{"formula": "NiGeO3", "sg": "R-3", "case": "(10-14) surface", "xc": "r2SCAN+U", "specific surface energy [J/m^2]": 1.34}
{"formula": "Sr4SnN4", "sg": "P21/c", "xc": "r²SCAN", "mass density [g/cm3]": 4.96, "ΔE vs. competing phases [meV/atom]": 25, "E_coh per atom [eV/atom]": 3.99}
{"formula": "Tm3Fe2Ge3", "sg": "Cmcm", "xc": "PBEsol", "remark": "4f moments left out; the magnetic order is undecided", "net magnetization [μB per atom]": 0.00}
{"formula": "KNiIO6", "sg": "P312", "case": "(11-20) surface, no spin", "xc": "r2SCAN+U", "specific surface energy [J/m^2]": 0.86}
{"formula": "Ag2BeSiTe4", "sg": "I-4", "xc": "r2SCANh", "optical dielectric constant": 8.24, "lowest optical phonon frequency ω_opt(Γ) [cm⁻¹]": 33, "highest optical phonon frequency for q → 0 including the nonanalytic term [cm⁻¹]": 444}
{"formula": "Cu4TiTe4", "sg": "P-43m", "xc": "r2SCAN+rVV10", "enthalpy of formation [eV/atom]": -0.32}
{"formula": "ZrPd2Cu", "sg": "Pmmn", "xc": "r²SCAN", "mass density [g/cm3]": 9.82, "ΔE vs. competing phases [meV/atom]": 24, "E_coh per atom [eV/atom]": 5.06, "density of states at the Fermi level [per eV per atom]": 0.37}
{"formula": "Ta3In", "sg": "Pm-3n", "xc": "r²SCAN", "ratio of the second-largest to the largest principal plasma energy": 1, "solar absorptance αs (flat surface) [%]": 41, "daylight transmittance at a film thickness of 10 nm [%]": 17, "−Re(ε)/Im(ε) at a wavelength of 633 nm": 0.00, "reflectivity at 633 nm [%]": 58, "polarised reflectance contrast ΔR at 633 nm [points]": 0}
{"formula": "Y2NiMnO6", "sg": "P21/c", "case": "temperature: 300, mass of: Y, mass: 114.8", "xc": "Boltzmann equation in the hybrid HSE06, with Y's mass set to 114.8", "phonon ⟨Γ/ω⟩ at 300 K (HSE06, BTE, modified mass for one element) [%]": 1.80, "κC/(κP + κC) at T = 300 K (phonon BTE, HSE06, mass substitution on one element) [%]": 6.00, "relative contribution of four-phonon processes to the scattering of heat-carrying modes at 300 K, from the HSE06 Boltzmann transport equation with the atomic mass of one element modified [%]": 5.0, "MFP above which phonons carry half of the heat at 300 K (HSE06 Boltzmann transport, mass of one element altered) [nm]": 58.9}
{"formula": "NbW4Si10", "sg": "I4/mmm", "xc": "r²SCAN", "bandwidth of hyperbolic dispersion [eV]": 0.00, "C* (CIE L*C*h)": 5, "lightness index L*": 74.3, "redness (a*)": 0.00, "color coordinate b*": -5, "lowest plasma energy Ep over electric-field directions [eV]": 2.30}
{"formula": "monoclinic NdNbO4", "xc": "r²SCAN", "mass density [g/cm3]": 6.22, "ΔE vs. competing phases [meV/atom]": -94}
{"formula": "Rb3Tl3Bi2", "sg": "Cmcm", "xc": "r²SCAN", "bulk elastic modulus [GPa]": 10}
{"formula": "Zn2SeS", "sg": "P-4m2", "case": "(100) surface", "xc": "r²SCAN", "specific surface energy [J/m^2]": 0.47}
{"formula": "Ta4NbGe3", "sg": "I4/mcm", "case": "spin-orbit: if heavy", "xc": "the Boltzmann equation for a metal (on r2SCAN's electron-phonon coupling, with PBEsol's spin-orbit correction)", "phonon-limited electrical resistivity at 300 K [μΩ·cm]": 42.96, "phonon-limited resistivity at 300 K along the most conductive direction (r2SCAN, with any spin-orbit correction) [μΩ·cm]": 40.25, "resistivity along the most resistive direction divided by that along the least resistive (r²SCAN, any spin-orbit correction included)": 1.23, "electronic mean free path ℓ at T = 300 K from r²SCAN, with any spin–orbit coupling correction included [nm]": 4.5, "electron Drude lifetime τD at T = 300 K from r2SCAN, with spin–orbit correction if any [fs]": 8.9, "electrical resistivity of a square nanowire 8 nm wide at 300 K (r2SCAN, with any SOC correction) [μΩ·cm]": 55.5}
{"formula": "tavorite LiCr(PO4)F", "xc": "HSE06", "calculated smallest direct band-gap energy Eg,dir [eV]": 4.32}
{"formula": "Ag2HgSiS4", "sg": "I-42m", "case": "carriers: holes, per-atom: 0.05", "xc": "r²SCAN", "superconducting Tc at 0.05 holes/atom (r2SCAN) [K]": 1.5, "anisotropic Tc at a doping of 0.05 holes per atom (r2SCAN) [K]": 1.6, "r2SCAN λep at a hole doping of 0.05 h⁺/atom": 0.63, "logarithmic average phonon frequency ω_log at 0.05 holes per atom in r2SCAN [meV]": 6.3}